Simulation summary

When the (110) facet of weberite calcium pyroantimonate is calculated with r2SCAN, the surface energy is 1.3 J/m2.